Computed values

r²SCAN-D4//PBE0-D3(BJ) gives the gas-phase reaction VBr4 + NH3 → VBr3(NH2) + HBr (remark: not checked against measurements) an enthalpy of reaction at 298 K of 41.7 kJ mol⁻¹.
RPBE-D3(0) on r²SCAN+rVV10 geometries predicts that He/h-BN (one atom on a free-standing monolayer with a single B vacancy) (remark: r2SCAN+rVV10 missed its lab check on the few such cases measured; partly strain, at r2SCAN+rVV10's lattice constant) has a ΔE<sub>TS</sub> for permeation (vs. free gas) of 1.87 eV and a through-plane migration barrier (physisorbed state → TS) of 1.90 eV.
RPBE//rev-vdW-DF2 gives the reaction CHNH2* → CNH2* + H* on Ni/Si-terminated NiSi(111) an intrinsic activation energy of the surface step, from the adsorbed reactant of 1.23 eV.
a collision-limit estimate on CCSD(T)//PBE0-D3(BJ) predicts that the gas-phase reaction [PbF2]2 → 2 PbF2 (remark: not checked against measurements) has a log10 of an upper bound on the high-pressure rate constant in s⁻¹ at 200 °C of -1.2, a log10 of an upper bound on the high-pressure rate constant in s⁻¹ at 300 °C of 2.1 and a log10 of an upper bound on the high-pressure rate constant in s⁻¹ at 400 °C of 4.5.
r2SCAN predicts that an O atom (bonded to 3 Ga; to 2 Ga without the defect; 3.66 Å from the defect) at interstitial H (charge -1; as a hydroxyl; nearest metals Ga at 2.6 Å, Ga at 2.6 Å, Ga at 2.8 Å, Ga at 2.9 Å and Ga at 3.1 Å) in a-Ga<sub>2</sub>O<sub>3</sub> (remark: such values missed their lab check; a learned potential made the glass; metals trap two of the electrons, and in HSE06 such forms are almost never as stable as charge +1; includes a lasting rearrangement of the glass) has a NQCC C_Q for ¹⁷O of 4.87 MHz and a η (EFG) of 0.73.
HSE06-D3//r²SCAN+rVV10 predicts that CO(ads) on dehydrated amorphous SiO<sub>2</sub>, 1.4 free OH per 100 Å², strained Si exposed (coverage 0.69 per nm², reacted: its C on 1 O and 1 Si, inserted into a surface bond, and in the surface 1 Si-O bond opened) (remark: the same calculation in r2SCAN+rVV10 missed its lab check; one small patch, and a learned potential made the glass; the surface is metastable, as it has a lower form; other products may be lower) has an E<sub>ads</sub> for reactive adsorption from the gas phase (negative if exothermic) of -0.74 eV.
B2GP-PLYP-D3(BJ)//ωB97X-D3(BJ) gives the electron-induced cleavage of a free MnBr(CO)<sub>4</sub> molecule into neutral MnBr(CO)<sub>3</sub>, the CO⁺ fragment ion and 2 outgoing electrons (remark: not checked against measurements) a 0 K thermochemical limit for the reaction of 15.30 eV.
HSE06 on r²SCAN geometries gives an O atom (neighbours Zn at 2.01 Å (which has 4 O), Ga at 2.09 Å (5 O), In at 2.16 Å (6 O), In at 2.31 Å (6 O); 2.51 Å from the defect) at interstitial H (charge 0; as H on metal; nearest metals Zn at 1.7 Å, Ga at 1.9 Å, In at 2.9 Å, Ga at 3.1 Å and In at 3.1 Å) in In-Ga-Zn oxide (amorphous, 2:2:1 metal atomic ratio) (remark: a learned potential made the glass; the structure isn't a minimum in HSE06; this form is never the stable one in HSE06) an isotropic component of the ¹⁷O hyperfine tensor of -17.7 MHz, a principal ¹⁷O hyperfine coupling constant of smallest magnitude of 4.8 MHz, an oxygen-17 principal hyperfine parameter A of intermediate magnitude of 5.0 MHz and a ¹⁷O HFC tensor principal value of greatest magnitude of -62.8 MHz.
RPBE ΔSCF on r²SCAN+rVV10 geometries gives an N atom (bonded to 3 Rh of the surface) of adsorbed atomic N on uncovered (111) face of rhodium (coverage 1.01 per nm²) (remark: not checked against measurements) a work-function-corrected N 1s binding energy shift vs. N with 3 bonded H neighbours in NH<sub>3</sub> vapour (Φ of the adsorbate-free surface added) of -3.10 eV.
LAK on r²SCAN geometries predicts that a Ga atom (bonded to 4 O; 3.12 Å from the defect) at interstitial H (charge -1; as H on metal; nearest metals Zn at 1.7 Å, Zn at 1.8 Å, Zn at 1.9 Å, Ga at 3.1 Å and Ga at 3.5 Å) in a-GaZnO (Ga:Zn = 2:1) (remark: such values missed their lab check; a learned potential made the glass; usually not the lowest form at this charge; includes a lasting rearrangement of the glass) has a NQCC C_Q for Ga-71 of -19.9 MHz.
r²SCAN+rVV10 gives N substituting for S in an isolated 2H-WS<sub>2</sub> monolayer biaxially compressed by 2% (remark: such values missed their lab check) a (+/0) thermodynamic transition level above the valence band edge of -0.36 eV, a (+/0) thermodynamic transition level below the conduction band edge of 2.47 eV, a CTL (+1/0) w.r.t. vacuum of -6.23 eV, a (0/-) thermodynamic transition level above the valence band edge of 0.78 eV, a (0/-) thermodynamic transition level below the conduction band edge of 1.33 eV and a CTL (0/-1) w.r.t. vacuum of -5.09 eV.
transition-state theory on r²SCAN+rVV10 predicts that MoCl5 adsorbed on a full inhibitor layer of 1,2-ethanedithiol (bound by ethanedithiol + NH2* → C2H5S2* + NH3; 3.4 per nm²), less one molecule per cell, on amorphous Si<sub>3</sub>N<sub>4</sub> with surface densities of 4.3 NH<sub>2</sub> and 4.3 NH per nm² (1.16 nm² cell) (remark: not checked against measurements; one patch of a glass that a learned potential made; the reference layer relaxed to a lower form; the slab has a lower form; with estimated vibrations) has an Arrhenius E<sub>des</sub> for intact molecular desorption at 400 °C of 1.28 eV, a log10 of the attempt frequency for molecular desorption in s⁻¹ at 400 °C of 17.6, a log10 of the rate constant for non-dissociative desorption in s⁻¹ at 250 °C of 5.3, a log10 of the rate constant for non-dissociative desorption in s⁻¹ at 400 °C of 8.0 and a log10 of the rate constant for non-dissociative desorption in s⁻¹ at 550 °C of 9.8.
r²SCAN+rVV10 gives SiH<sub>4</sub> on F-terminated monoclinic HfO<sub>2</sub>(-111), 18.3 F per nm² (coverage 0.76 per nm², intact) (remark: the surface is metastable, as it has a lower form) a net Bader charge of the adsorbate of 0.07 e and a shift in the local vacuum level above the surface upon adsorption of -0.33 eV.
LDA gives perovskite SrTiO3 with 1 Ga for Ti and 1 F for O in 4 formula units (lowest arrangement found, stress-free, space group Pm, pseudocubic axes a ≤ b ≤ c) (remark: not checked against measurements; the cell is polar, so this may be a frozen ferroelectric's response; omits the quantum motion that keeps real SrTiO3 non-polar; includes local shifts around the defects) an ionic polarization P<sub>ion</sub> (nominal charges) of 7.4 μC/cm².
HSE06 (relaxed in HSE06) gives hydrogen-occupied oxygen vacancy (one H) in a-In-Ga-Zn-O, metal atomic ratio In:Ga:Zn = 2:3:1 (Fermi level at the conduction band minimum, against ½O2 and ½H2) (remark: a learned potential made the glass; not checked against measurements) a σ(E<sub>f</sub>) over sites, q = +1 of 0.45 eV.
HSE06 gives an O–vacancy defect pair (O<sub>C</sub>–V<sub>C</sub>) in 3C-CSi (space group F-43m, No. 216) (in its lowest form at each charge) (remark: not checked against measurements) a lowest eigenvalue of the elastic dipole tensor in charge state 0 (positive for lattice expansion) of -27.0 eV, a second-largest principal component of the elastic dipole tensor for charge state 0 (positive if the defect expands the lattice) of 3.8 eV and an elastic dipole tensor, max. principal value (q = 0, > 0 for expansion) of 15.6 eV.